DFT results

Within ωB97M-V/SMD//B3LYP-D4, the third transition state in the aqueous cleavage of the Ti-N bond of Ti(OOH)(OH)2-NHTi(OH)3 (a cluster model of titanium nitride in peroxide) by HO2⁻ (keeping its O-O bond) (3 further explicit waters, etchant at 1 mol/L, a path on which the metal first binds the new group; at this point: H transfer) is found to have a Wiberg index of the scissile Ti–N bond to the leaving group of 0.52, a q_IAO(central Ti) of 1.45 e and a leaving-nitrogen IAO charge of -0.96 e.